Calculated properties

crystal & space group & case & theory & remark & result & experimental value \\
\hline
Tl2TaOF5 & No. 8 & - & HSE & - & calculated energy band gap 5.3 eV & - \\
LiCr4Ga8 & No. 139 & - & r²SCAN & - & crystal density 6.15 g/cc; decomposition energy (negative if stable) 37 meV per atom; cohesive energy per atom 3.07 eV atom⁻¹; density of states at the Fermi level 0.36 per eV per atom & - \\
BaBi3 & No. 221 & (221) surface & r2SCAN+rVV10 & - & vacuum work function 3.5 eV & - \\
K2Si4O9 & No. 147 & - & r2SCAN+rVV10 & - & crystal density 2.34 g/cc; decomposition energy (negative if stable) 48 meV per atom; cohesive energy per atom 5.98 eV atom⁻¹ & K2Si4O9 (phase not stated): density = 2.335 g/cm³ \\
LaTeF & No. 129 & - & r²SCAN & - & weighted surface energy of the Wulff shape 0.40 J m⁻²; proportion of the equilibrium particle surface occupied by the dominant facet type 55 %; equilibrium morphology flatness 2.06; Wulff shape elongation 1; Wadell sphericity of the Wulff polyhedron 0.82; nanoparticle formation energy (size 5 nm) -2.935 eV atom⁻¹ & - \\
LiBaIr & No. 194 & - & GGA-PBE & - & volume per atom 24 Å^3/atom & - \\
CuAlO2, doped with 10^15 cm⁻³ Mg, grown at 1100 °C with anion share 1 and copper share 0.5 & - & - & VASP (PBEsol) & - & log10 of the compensating charge density in e/cm³ 16.72; supersaturation (μ − μ_sat) -2.10 eV & - \\
Ge with 20% Si, doped with 10^20.47 cm⁻³ Ga, grown at 900 °C & - & - & VASP (PBEsol with hybrid band edges) & - & log₁₀(p/cm⁻³) 20.47; acceptor binding energy 0.0151 eV & - \\
InAs with 47% GaAs, doped with 10^18.8 cm⁻³ Be, grown at 900 °C with anion share 1 and 10^−1 bar of hydrogen, annealed at 400 °C & - & - & VASP (PBEsol) & in holes, at the solubility limit & base-10 logarithm of the doping limit per cm³ 20.30 & - \\
Y3PdAg2In3 & P-6 & - & r²SCAN & - & volume per atom 23 Å^3/atom & - \\
LaPd3B & No. 221 & (100) surface & r2SCAN+rVV10 & perhaps lowered by a distortion & surface energy 1.4 J m⁻² & - \\
SnNbS2 & No. 187 & - & r²SCAN & - & calculated energy band gap 0.0 eV & - \\
20 nm of Si with 4×10²⁰ cm⁻³ P on 1×10¹⁸ cm⁻³ B, after 0.0015 s at 1155 °C & - & - & r2SCAN solubility by mass action in a pair-diffusion simulation & - & active dopant concentration at the surface 24.7 10¹⁹ cm⁻³ & - \\
Cs4NaGdO4 & No. 23 & - & r²SCAN & - & calculated energy band gap 2.9 eV & - \\
BaYCuTe3 & No. 63 & - & the study of doping limits (r2SCAN+rVV10, against HSE06's band edges) & - & p-type Fermi-level pinning energy above the valence-band maximum -0.37 eV; n-type doping limit below the conduction band minimum 0.31 eV & - \\
Os3Pt overlayer on Ru(0001) (300 °C, 100 Pa) & - & - & our DFT code (PBE) & - & E_exch with layer 2 (minimum) -0.30 eV; energy barrier for O + H 1.62 eV; energy barrier for the OH + H reaction 0.77 eV; cleaning time (log10 of the value in seconds) 2.14 & - \\